Crystal, Symmetry, System, Method, Remark, Result, experimental value
hexagonal Zr5CSb3, P63/mcm, -, r2SCAN, -, plasma energy 2.2 eV; root mean square Fermi speed 0.24 ×10⁶ m/s; states of both spins at Fermi level 0.66 per eV per atom; electron phonon coupling lambda 0.70; transport electron phonon coupling 0.72; phonon energy below which half of the transport coupling lies 15 meV, -
hexagonal WRh3, P63/mmc, "Rh 3d core level, reference: rhodium, in space group 225", r2SCAN, -, binding energy from the Fermi level 307.45 eV; binding energy shift 0.25 eV; initial state part of the shift 0.14 eV; screening part of the shift 0.10 eV, -
rhombohedral ScSb3Te6, R-3m, evaluated at temperature T = 300 K, r2SCAN+rVV10, -, median free path (heat carriers) 35 nm; median speed (heat carriers) 1.6 km/s; median lifetime (heat carriers) 23 ps, -
monoclinic CuScS2, P2/m, -, r2SCAN, -, electronic permittivity 9.29; ionic permittivity 9.15; refractive index 3.05; birefringence 0.081; reflectance below the gap 0.256; electronic polarisability 12.7 Å³ per formula unit, -
cotunnite-type calcium fluoride, -, -, r2SCAN, -, highest mode slope 4.6 cm-1/GPa; highest mode Gruneisen parameter 0.92; least Gruneisen parameter of modes from 50 cm-1 0.14; bulk modulus 85 GPa, "bulk modulus 74 GPa (α-PbCl2 type, high-pressure phase, extrapolated to zero pressure)"
triclinic ordered Sb2Se2.25S0.75, P-1, -, r2SCAN with spin–orbit coupling, "The undoped crystal's own electrons and holes change the coefficient by 10 μV/K or more up to 10¹⁸ per cm³ at 900 K, and the second set's often at heavier doping and lower temperature too. Those values hang on the gap, and on giving electrons and holes the same relaxation time. r2SCAN usually makes a gap too narrow. In the DFT code and without spin-orbit coupling, HSE06 gives these bands a gap of 1.48 eV", undoped Seebeck coefficient (600 K) -527 μV/K; undoped Seebeck coefficient (900 K) -399 μV/K, -
tetragonal ordered Ge0.5Si0.5O2, I-4, evaluated at temperature T = 600 K, r2SCAN, -, median free path (heat carriers) 6.1 nm; median speed (heat carriers) 3.7 km/s; median lifetime (heat carriers) 1.5 ps, -
orthorhombic SrSnS3, Pnma, evaluated at temperature T = 300 K, r2SCAN, -, median free path (heat carriers) 20 nm; median speed (heat carriers) 2.3 km/s; median lifetime (heat carriers) 8.5 ps, -
monoclinic CaFe2Si4O12, C2, evaluated at temperature T = 600 K, r2SCAN+U, -, lattice thermal conductivity (a) 2.8 W/(m K); lattice thermal conductivity (b) 2.7 W/(m K); lattice thermal conductivity (c) 3.9 W/(m K), -
orthorhombic CuAlZrS4, Imma, -, r2SCAN, "may be too low, without LO-TO splitting", highest phonon frequency 419 cm-1, -
hexagonal SmAuSn, P63mc, holes, r2SCAN with spin–orbit coupling, "The undoped crystal's own electrons and holes change the coefficient by 10 μV/K or more up to 10²⁰ per cm³ at 300 K, up to 10²⁰ at 600 K and up to 10²⁰ at 900 K, and the second set's often at heavier doping and lower temperature too. Those values, of which some even have their sign reversed, hang on the overlap, and on giving electrons and holes the same relaxation time. r2SCAN can close a real gap. In the DFT code and without spin-orbit coupling, HSE06 gives these bands no gap", Seebeck coefficient at 600 K (doping 1e+18 per cm³) -19 μV/K; Seebeck coefficient at 600 K (doping 1e+19 per cm³) -18 μV/K; Seebeck coefficient at 600 K (doping 1e+20 per cm³) -9 μV/K; Seebeck coefficient at 600 K (doping 1e+21 per cm³) 12 μV/K, -
NaCl-type potassium hydride, -, electrons, HSE06 with spin–orbit coupling, -, Seebeck coefficient at 600 K (doping 1e+18 per cm³) -626 μV/K; Seebeck coefficient at 600 K (doping 1e+19 per cm³) -428 μV/K; Seebeck coefficient at 600 K (doping 1e+20 per cm³) -236 μV/K; Seebeck coefficient at 600 K (doping 1e+21 per cm³) -81 μV/K, -
tetragonal SrGe2P2, P42mc, evaluated at temperature T = 600 K, r2SCAN, -, lattice thermal conductivity within one 100 nm grain (a) 0.72 W/(m K); lattice thermal conductivity within one 100 nm grain (b) 0.72 W/(m K); lattice thermal conductivity within one 100 nm grain (c) 0.65 W/(m K), -
BeGeN2, Pna21, -, HSE06, -, electronic permittivity 4.79; refractive index 2.19; birefringence 0.049; reflectance below the gap 0.139; electronic polarisability 4.90 Å³ per formula unit, -
BaZrV2O8, P-3m1, -, r2SCAN, -, volume 17 Å³/atom, -
monoclinic ordered ZrTe0.5S1.5, C2/m, electrons, r2SCAN with spin–orbit coupling, "The undoped crystal's own electrons and holes change the coefficient by 10 μV/K or more up to 10¹⁹ per cm³ at 300 K, up to 10²⁰ at 600 K and up to 10²¹ at 900 K, and the second set's often at heavier doping and lower temperature too. Those values, of which some even have their sign reversed, hang on the gap, and on giving electrons and holes the same relaxation time. r2SCAN usually makes a gap too narrow. HSE06 gives these bands a gap of 0.39 eV", highest power factor over relaxation time (300 K) 16 ×10¹⁰ W/(m K² s); highest power factor over relaxation time (600 K) 41 ×10¹⁰ W/(m K² s); highest power factor over relaxation time (900 K) 53 ×10¹⁰ W/(m K² s), -